Simulation summary

Crystal & Space group & Method & Remark & Formation energy [eV per atom] \\
\hline
SrRuIrSe6 & P312 & WC & doubtful: it includes the strain energy of another functional's geometry & -0.49 \\
Cu5Al3 & Cmmm & DFT (PBEsol) & - & -0.20 \\
CaNiC & P42/mmc & DFT (PBEsol) & - & 0.01 \\
CaZn4O5 & I4/mmm & OFR2 & doubtful: it includes the strain energy of another functional's geometry & -1.68 \\
Hf3WO8 & Immm & DFT (PBEsol) & - & -2.99 \\
AuLi2Zn & F-43m & r2SCAN meta-GGA & - & -0.44 \\
BaRhGa3 & I4mm & DFT (PBEsol) & - & -0.51 \\
AuIrS2 & R-3m & DFT-LDA & doubtful: it includes the strain energy of another functional's geometry & -0.42 \\